DFT results

Q: What does r2SCAN give for cubic IrNi₇ [Fm3̄m]?
A: The number of 3d electrons per nickel atom in filled states is 8.8, the band center ε_3d − E_F of occupied Ni states is -2.36 eV, the number of 5d electrons per iridium atom in filled states is 8.1 and the band center ε_5d − E_F of occupied Ir states is -3.63 eV.

Q: What does r2SCAN+rVV10 give for triclinic C₁₂H₈F₃N₃O [P1̄]?
A: The number of 2p electrons per carbon atom in filled states is 2.5, the band center ε_2p − E_VBM of occupied C states is -5.28 eV, the number of 1s electrons per hydrogen atom in filled states is 0.7, the band center ε_1s − E_VBM of occupied H states is -6.04 eV, the number of 2p electrons per oxygen atom in filled states is 4.6 and the band center ε_2p − E_VBM of occupied O states is -3.19 eV.